With HSE06, we obtain for Ag2B2TeS2Se (C2) a theoretical energy band gap of 1.94 eV.